Calculated properties

Compound; Symmetry; Case; Theory; Remark; Result
InGaZnO4 (IGZO); P2/m; N(O)–Si(Ga) center, ordered cation arrangement, O site bonded to 2 Ga and 2 Zn at 2.03 Å on average, net magnetization 1 μB (q = +3), 0 μB (q = +2); HISS; "the pair isn't bound at some charges; such barriers missed their lab check, and real ones can be far lower"; "classical capture barrier from the configuration-coordinate curves (electron capture at charge +3) 0.15 eV; Marcus capture barrier (electron capture at charge +3) 0.12 eV; classical capture barrier from the configuration-coordinate curves (hole capture at charge +2) 0.05 eV; Marcus capture barrier (hole capture at charge +2) 0.04 eV"
cubic SrTiO3 (Pm-3m) with Nb on 3.7% of the Ti sites (6.2×10²⁰ cm⁻³); -; periodic array of neutral dopants, at the undoped r2SCAN lattice; r²SCAN; "the same calculation in HSE06 missed its lab check; forms that distort the whole host were lower"; change from spin-orbit coupling in the optical effective mass (undoped host with as many electrons in rigid bands) 2 %
hafnium-doped Zn2SnO4 (P4122) with Hf substituting on 3.12% of Zn sites (7.7×10²⁰ cm⁻³); -; ordered neutral dopants, site CN = 6 (O neighbors), undoped-host lattice (r2SCAN), w/o SOC; TASK on r²SCAN geometries; not checked against measurements; number of free electrons per dopant 2
single P adatom on unpassivated W-terminated WC(0001); -; -; r²SCAN+rVV10; not checked against measurements; adsorption energy from the free atom (negative if bound) -5.789 eV
interstitial O near the interface of amorphous Al2O3 on amorphous InGaZn4O7; -; 0.1 Å into the amorphous Al2O3 from interface 1, bonded to 2 O at charge +2, bonded to 2 Al + 3 Zn at charge -2; HSE06; "one site in one model; a metastable level; the defect moves or rebonds away from this site; not converged with the cell's size; this method missed its lab check; includes rebonding"; mass-weighted displacement ΔQ between the charge states (0/-1) 8.6 amu^½ Å
clean W(110); -; ordered monolayer of the phosphonic acid C11H26NO3P (R-PO(OH)2 → RPO3H* + ½ H2, R = 11-aminoundecyl), 4.72 molecules/nm², 1 per cell; rev-vdW-DF2; -; "number of gauche bonds in the tails 0 per cell; mean number of bonds to the surface 3 per molecule; mean bond length from the molecule's O to the surface's W 2.27 Å"
β-Si3N4(0001) (NH2: 6.0 nm⁻², NH: 6.0 nm⁻²); -; band of the antisymmetric B-H stretch of BH2 bonded to B and N (2 modes per cell) at the reacting site after the step N-H* + B2H6 → N-B2H5* + H2, 1.5 nm² supercell; r²SCAN+rVV10; "such values missed their lab check in r2SCAN+rVV10; the product may have lower forms"; "harmonic wavenumber of the band's lowest mode 2579 cm-1; harmonic wavenumber of the band's highest mode 2591 cm-1"
the reaction Ru(C2H5)Cp(CO)2* → RuCp(CO)2* + C2H5* on Ru(0001) precovered with 5.0 O per nm²; -; 1.59 nm² cell; rev-vdW-DF2; "this method missed its lab check on clean surfaces' barriers; the barrier may be too high, as the path starts above the reactants' lowest state"; activation barrier from the adsorbed reactant 0.77 eV
tetragonal P42/nmc HfO2 with Mg and W substituting 6.25% and 6.25% of the cations, respectively; -; unstressed, disorder represented by a single Hf28Mg2W2O64 quasirandom cell; LDA; "not checked against measurements; the tetragonal cell is distorted, and is tetragonal only on average"; "shortest edge of the pseudocubic cell 4.999 Å; middle edge of the pseudocubic cell 5.008 Å; longest edge of the pseudocubic cell 5.134 Å"
zircon-type hafnium silicate; -; Si(Hf)–Si(Hf) center, charge +2, spin 1, about C1 symmetry, nucleus: O with 1 Si at 1.59 Å and 1 Hf at 2.08 Å, 3.07 Å from the atom with the most spin; HSE06; -; net p spin on the atom (in its PAW sphere) 0.026 electrons
Ge-doped InSb (F-43m, 2.3×10²⁰ cm⁻³, 1.56% of In sites substituted); -; periodic impurity array (q = 0), undoped r2SCAN+rVV10 latt. params., w/o SOC; LAK on r²SCAN geometries; "not checked against measurements; its carriers are neither clearly free nor bound; the conduction band edge is ill-defined"; "shift on doping of the lowest level into which the conduction band edge splits -0.163 eV; spectral weight of the lowest level into which the conduction band edge splits 74 %; shift on doping of the second-lowest level into which the conduction band edge splits 0.291 eV; spectral weight of the second-lowest level into which the conduction band edge splits 23 %"
the gas-phase addition MoO2Br2 + HF → MoO(OH)Br2F; -; -; PW6B95-D3(BJ)//ωB97X-D3(BJ); not checked against measurements; reaction enthalpy at 298 K -8.3 kJ/mol
amorphous-phase Ta3N5; -; one Ar atom, at the bottleneck in one periodic cell, closest contact 2.61 Å between Ar of the gas and N of the glass, opening centred 1.65 Å from the nearest atom of the undisturbed structure; r²SCAN on r²SCAN+rVV10 geometries; "not checked against measurements; a learned potential made the glass; bonds of the glass change; what the saddle joins is unconfirmed; the barrier is only a lower bound for its path; a lower path may be missing"; "barrier to permeation (highest point of the easiest path through the glass, relative to the free gas) 5.96 eV; barrier to diffusion (highest point of the easiest path through the glass, relative to the lowest site) 3.78 eV"
SiH2Cl adsorbed on Si-terminated CoSi2(111) precovered with 1.3 iPr-amd per nm²; -; 1.49 nm² cell, iPr-amd: N,N'-diisopropylacetamidinate; rev-vdW-DF2; "this method missed its lab check on clean surfaces; the clean surface's cell may differ in width"; change in adsorption energy from the clean surface (positive if weaker) 0.00 eV
TiSi2 (titanium disilicide); Cmcm; vacancy-assisted lithium migration, substituting for Si, with an Si vacancy partner, cell setting a < c < b; optB86b-vdW on r²SCAN geometries; not checked against measurements; solute-vacancy binding energy (positive if they attract) -0.18 eV
CHCHCHCHCHCHO adsorbed on the Rh(100) surface; -; -; rev-vdW-DF2; -; "shortest bond from adsorbate C to surface Rh 2.02 Å; shortest bond from adsorbate O to surface Rh 2.01 Å; longest C-C bond length within the adsorbate 1.47 Å; C-O bond length within the adsorbate 1.33 Å"
ZrSiO4 (zirconium silicate); I4_1/amd; N(O)–P(Si) center, charge 0, Cs symmetry, local vibrational mode: the highest of 2, mainly a stretch of P-N; r²SCAN; its lab check passed, but had no case like this; "harmonic wavenumber 1182 cm-1; harmonic wavenumber (¹⁵N in place of ¹⁴N at the defect's N) 1157 cm-1"
bixbyite In2O3; Ia-3; C on O's site, net spin 1 μB at charge +5 and 0 μB at charge +4, in a metastable form at charge +4; r²SCAN; "it has rearranged away from the named sites; one charge is never the lowest (negative U); the same atoms are lower as another defect; an unsure charge correction; the host also self-traps holes; such barriers missed their lab check, and real ones can be far lower"; classical capture barrier from the configuration-coordinate curves (hole capture at charge +4) 0.00 eV
zero-bias junction of w-Al0.67Sc0.33N(0001) with Ti-terminated TiN(111) on both sides; -; 8 cation planes thick, ordered alloy with zigzag chains of the rarer cation, rock-salt TiN strained to fit the film, single domain, with 1/3 O added for each outermost cation at its top interface, at the top electrode; LDA on r²SCAN+rVV10 geometries; "the same calculation in r2SCAN+rVV10 missed its lab check; the electrode is strained by up to 5.6%; an interface reacted; sensitive to spin; carriers spilled into the film in r2SCAN+rVV10, so barriers and fields reflect a pinned band edge, not the interface; includes any change in the interface's bonding"; change in the electron barrier on polarization switching (pointing away from the electrode minus toward it) -1.57 eV
amorphous phase of In-Ga-Zn-O with 3:2:1 cation stoichiometry; -; "Ga atom (with a share of the trapped electrons; neighbours O at 1.89, 1.91 and 1.91 Å; nearest metal In at 2.68 Å; 1.81 Å from the defect) at an O vacancy holding one H (charge -1; as H on metal; the missing O was bonded to 1 In, 2 Ga and 1 Zn; nearest metals Ga at 1.8 Å, In at 1.9 Å, Ga at 2.3 Å, Zn at 2.3 Å and Ga at 3.5 Å)"; LAK on r²SCAN geometries; "such values missed their lab check; a learned potential made the glass; metals trap two of the electrons, and in HSE06 such forms are almost never as stable as charge +1"; "quadrupole coupling C_Q of ⁷¹Ga -18.6 MHz; field-gradient asymmetry η 0.43"
clean Pt(111); -; ordered monolayer of the phosphonic acid C11H26NO3P (R-PO(OH)2 → RPO3H* + ½ H2, R = 11-aminoundecyl), 3.75 molecules/nm², 1 per cell; r²SCAN+rVV10 on rev-vdW-DF2 geometries; "this kind of calculation missed its lab check; such changes were mostly too negative"; change in work function on coating -2.37 eV
rhombohedral perovskite lanthanum aluminate; -; Cu(Al) defect, charge +2, atom: O with 1 Cu at 1.90 Å, 1 Al at 1.99 Å and 4 La at 2.48 to 2.97 Å, 1.9 Å from the defect; r²SCAN; the ground state's spin is unsure; Bader charge of O (ground state) -1.25 e
amorphous HfO2 with 6.7 OH per nm²; -; "reaction O-Hf(NEtMe)3* + H2O → O-Hf(NEtMe)2(OH)* + HNEtMe (co-reactant's ligand exchange; following O-H* + Hf(NEtMe)4 → O-Hf(NEtMe)3* + HNEtMe; the grafted Hf is bonded to two O and one OH of the surface), 1.19 nm² cell"; ωB97M-V//r²SCAN+rVV10; "not checked against measurements; one patch of a glass that a learned potential made; the reference surface relaxed to a lower form"; "adsorption energy before reaction (negative if bound) -0.81 eV; reaction energy (from the separated reactants to the separated products) -0.38 eV; reaction energy (from the separated reactants to the separated products, at the best site found) -0.54 eV; reaction energy (from the separated reactants to the adsorbed products, before desorption) -1.22 eV; desorption energy of the gaseous product 0.84 eV"
diamond cubic silicon; -; H(i) defect, q = -1; PBEsol (partly with r²SCAN force constants) + T-matrix; "not checked against measurements; from a small supercell, whose images affect the defect strongly"; lowest resonant phonon-scattering frequency (sharp or broad, from the scattering phase shifts) 2.9 THz
cubic yttrium oxide; -; O(i) defect, net spin moment: 1 μB for charge -1, 0 μB for charge -2; r²SCAN; "one charge is never the lowest (negative U); such values missed their lab check"; "effective phonon energy (charge -1, along the -1/-2 configuration coordinate) 28 meV; relaxation energy (charge -2, from the geometry of charge -1) 1.43 eV; Huang Rhys factor (charge -2, from the geometry of charge -1) 37; effective phonon energy (charge -2, along the -1/-2 configuration coordinate) 34 meV; emission width at 0 K (electron capture at charge -1) 0.61 eV"
reactant complex of the gas-phase ligand exchange Rh(EtCp)(chd) + Al(CH3)3 → Rh(CH3)(chd) + Al(EtCp)(CH3)2; -; "singlet; chd: 1,3-cyclohexadiene"; ωB97X-D3(BJ); -; "Rh-C distance (bond that the reaction breaks) 2.21 Å; Rh-C Mayer bond order (bond that the reaction breaks) 1.89; Al-C distance (bond that the reaction breaks) 1.97 Å; Al-C Mayer bond order (bond that the reaction breaks) 1.07; Rh-C distance (bond that the reaction forms) 3.84 Å; Rh-C Mayer bond order (bond that the reaction forms) 0.00"
the gas-phase protolysis Co(EtCp)2 + CH3OH → Co(CH3O)(EtCp) + EtCpH; -; EtCpH: 1-ethylcyclopentadiene; PW6B95-D3(BJ)//ωB97X-D3(BJ); "the same calculation in ωB97M-V missed its lab check on activation energies; the saddle lies below the separated products; part of the path wasn't followed, so the barrier may be higher"; activation enthalpy at 298 K (from separated reactants, doublet path) 103.0 kJ/mol
trigonal yttrium oxyfluoride; -; Br(O) defect; DD-RSH-CAM; "the carriers may be the host's own; the host's gap may be too wide; this method missed its lab check"; "transition level above valence band (+1/0) 6.82 eV; transition level below conduction band (+1/0) 1.70 eV"
MgZnO2 in space group Pmc2₁ doped to 1.3×10²¹ cm⁻³ with Nb on the Zn sublattice (6.25% of sites); -; non-SOC calculation, ordered alloy host at its undoped r2SCAN lattice constants, periodic neutral impurity array; r²SCAN; not checked against measurements; "share of the conduction band edge on Nb 1.7 %; spin splitting of the conduction band edge (minority minus majority) 0.045 eV"
the reaction SiHCl3* → SiHCl2* + Cl* on Ru/Si-terminated CsCl-type RuSi(110) precovered with 14.4 Si per nm²; -; 0.97 nm² cell; rev-vdW-DF2; the surface itself rearranges; "Cl-Si distance in the transition state (breaking bond) 2.15 Å; magnitude of the transition state's imaginary frequency (rigid slab) 79 cm-1; net Bader charge on the adsorbate in the transition state -0.37 e; zero-point correction to the forward barrier -0.02 eV"
reaction MoO2F2 + HN(CH3)2 → MoO2(N(CH3)2)F + HF in the gas phase; -; -; transition-state theory with Eckart tunneling on r²SCAN-D4//ωB97X-D3(BJ); the same calculation in ωB97M-V missed its lab check on rates; "log10 of the rate constant in cm³ molecule⁻¹ s⁻¹ (100 °C, high-pressure limit) -17.3; log10 of the rate constant in cm³ molecule⁻¹ s⁻¹ (200 °C, high-pressure limit) -16.7; log10 of the rate constant in cm³ molecule⁻¹ s⁻¹ (300 °C, high-pressure limit) -16.3; log10 of the rate constant in cm³ molecule⁻¹ s⁻¹ (400 °C, high-pressure limit) -16.0"
monoclinic ZrO2; P21/c; Ni on Zr's site, net spin 2 μB at charge +2 and 1 μB at charge +1, in a metastable form at charge +1; DD-r²SCAN; the same atoms are lower as another defect; "mass-weighted displacement ΔQ between the charge states (+2/+1) 2.47 amu^½ Å; largest displacement of an atom between the charge states (+2/+1) 0.13 Å"